Calculated properties

With PBEsol, we obtain for In2AlGaAs4 (Pm) (+0.5% uniaxial strain along [100]) a strain energy of 0.177 meV/atom and a uniaxial tensile stress (negative in compression) of 0.441 GPa. With Tersoff (force field), we obtain for ordered Ge0.25Si0.75 (R3m) (+1.5% biaxial strain in the (0001) plane) a strain energy of 5.882 meV/atom and an avg. in-plane stress (+ = tension) of 2.982 GPa. Calculations on Pt3PdGeSi3 (Pm) (+3% biaxial strain in the (010) plane, other dimensions held) with PET-OMAD-S (machine-learned potential) yield a strain energy of 28.79 meV/atom and an avg. in-plane stress (+ = tension) of 9.452 GPa. Calculations on magnesium germanium nitride (P3m1) (+2% biaxial strain in the (0001) plane, other dimensions held) with MACE-MPA-0 (machine-learned potential) yield a strain energy of 9.251 meV/atom and an avg. in-plane stress (+ = tension) of 5.652 GPa. With PBE, we obtain for K2SnTe3 (Cmce) (-2.25% biaxial strain in the (010) plane, other dimensions held) a strain energy of 5.157 meV/atom and an avg. in-plane stress (+ = tension) of -0.933 GPa. Calculations on WCr3O12 (Pm) (+1.5% biaxial strain in the (001) plane) with rVV10 yield a strain energy of 1.279 meV/atom and an avg. in-plane stress (+ = tension) of 1.129 GPa. Calculations on Mn3PtNi8 (P4/mmm) (+2.4% biaxial strain in the (001) plane) with PET-OMat-S (machine-learned potential) yield a strain energy of 8.375 meV/atom and an avg. in-plane stress (+ = tension) of 4.480 GPa. With PET-MAD-S 1.6+D3(BJ) (machine-learned potential), we obtain for ordered Ge0.2Si0.8C (P3m1) (+1% biaxial strain in the (0001) plane, other dimensions held) a strain energy of 3.690 meV/atom and an avg. in-plane stress (+ = tension) of 5.467 GPa. Calculations on cristobalite-type BPO4 (I-4) (-2% biaxial strain in the (001) plane) with PBE yield a strain energy of 3.055 meV/atom and an avg. in-plane stress (+ = tension) of -1.776 GPa. Calculations on Ti5SiN8 (F-43m) (-1% biaxial strain in the (001) plane) with PET-MAD-S 1.6 (machine-learned potential) yield a strain energy of 2.796 meV/atom and an avg. in-plane stress (+ = tension) of -4.302 GPa. With LDA, we obtain for Zn3S2Te (P3m1) (+1% biaxial strain in the (0001) plane) a strain energy of 1.690 meV/atom and an avg. in-plane stress (+ = tension) of 1.383 GPa. Calculations on V3B4 (Immm) (+2% biaxial strain in the (010) plane, other dimensions held) with PET-MAD-S 1.6 (machine-learned potential) yield a strain energy of 13.63 meV/atom and an avg. in-plane stress (+ = tension) of 12.47 GPa. With PBEsol, we obtain for ordered Ga0.5Al1.5O3 (R-3) (-3% uniaxial strain along [0001]) a strain energy of 8.160 meV/atom and a uniaxial tensile stress (negative in compression) of -8.882 GPa. Calculations on GaBAs2 (R3m) (-1.5% biaxial strain in the (0001) plane) with PBEsol yield a strain energy of 5.531 meV/atom and an avg. in-plane stress (+ = tension) of -3.180 GPa. With PBEsol, we obtain for CdSnHg2Se4 (Pmmm) (-4.5% biaxial strain in the (001) plane) a strain energy of 31.96 meV/atom and an avg. in-plane stress (+ = tension) of -4.879 GPa. Calculations on Sc2InAlN4 (P4/mmm) (-1.5% uniaxial strain along [001], other dimensions held) with PBEsol yield a strain energy of 2.931 meV/atom and a uniaxial tensile stress (negative in compression) of -5.575 GPa. With PET-OMAD-S (machine-learned potential), we obtain for LuInGaAlO6 (Cm) (+2.4% uniaxial strain along [010]) a strain energy of 2.818 meV/atom and a uniaxial tensile stress (negative in compression) of 3.244 GPa. Calculations on α-magnesium sulfate (-0.5% biaxial strain in the (001) plane) with PBEsol yield a strain energy of 0.479 meV/atom and an avg. in-plane stress (+ = tension) of -1.014 GPa. With PBEsol, we obtain for FeCo2Si6 (P-3m1) (+2% uniaxial strain along [0001], other dimensions held) (remark: doubtful) a strain energy of 4.140 meV/atom. With PET-OMat-S (machine-learned potential), we obtain for 24R-zinc sulphide (+3% biaxial strain in the (11-20) plane, other dimensions held) a strain energy of 17.44 meV/atom and an avg. in-plane stress (+ = tension) of 4.312 GPa. With PET-OMat-S (machine-learned potential), we obtain for MnPtNi6 (Fm-3m) (+0.75% uniaxial strain along [001]) a strain energy of 0.307 meV/atom and a uniaxial tensile stress (negative in compression) of 1.132 GPa. With MEAM (force field), we obtain for 21R-silicon carbide (R3m) (-1% uniaxial strain along [0001]) a strain energy of 1.522 meV/atom and a uniaxial tensile stress (negative in compression) of -4.709 GPa. Calculations on Ge2HfN4 (Cc) (+0.5% biaxial strain in the (100) plane) with PBEsol yield a strain energy of 0.670 meV/atom and an avg. in-plane stress (+ = tension) of 1.853 GPa. Calculations on YScAlN3 (C2/m) (+1.2% uniaxial strain along [001]) with MACE-MPA-0 (machine-learned potential) yield a strain energy of 0.910 meV/atom and a uniaxial tensile stress (negative in compression) of 2.020 GPa. Calculations on ordered Mg0.5Zn0.5O (P4mm) (+0.75% uniaxial strain along [001]) with PBEsol yield a strain energy of 0.284 meV/atom and a uniaxial tensile stress (negative in compression) of 1.425 GPa. With rigid-ion Morse (force field), we obtain for MgZn5O6 (P31m) (-2.25% biaxial strain in the (0001) plane) a strain energy of 7.207 meV/atom and an avg. in-plane stress (+ = tension) of -4.545 GPa. With PET-OMAD-S (machine-learned potential), we obtain for InGaAl2Sb4 (Pm) (-1.5% uniaxial strain along [001]) a strain energy of 1.486 meV/atom and a uniaxial tensile stress (negative in compression) of -1.052 GPa. Calculations on 4H-gold (P63/mmc) (+1.5% uniaxial strain along [0001], other dimensions held) with EAM (force field) yield a strain energy of 2.418 meV/atom and a uniaxial tensile stress (negative in compression) of 2.999 GPa. With PBEsol, we obtain for Y2PCl3 (P4/mmm) (+0.75% biaxial strain in the (100) plane) a strain energy of 1.367 meV/atom and an avg. in-plane stress (+ = tension) of 1.210 GPa. With SevenNet-l3i5 (machine-learned potential), we obtain for Co3S4 (Fd-3m) (+3.6% shear strain between [110] and [001]) a strain energy of 2.121 meV/atom and a shear stress τ of 1.318 GPa. With non-SCC DFTB (tight binding), we obtain for SiO2 (P6322) (-0.75% biaxial strain in the (11-20) plane) a strain energy of 0.972 meV/atom and an avg. in-plane stress (+ = tension) of -1.402 GPa. Calculations on ordered Ge0.125Si0.875 (Pmm2) (+3% shear strain between [100] and [010]) with Tersoff (force field) yield a strain energy of 2.033 meV/atom and a shear stress τ of 1.067 GPa.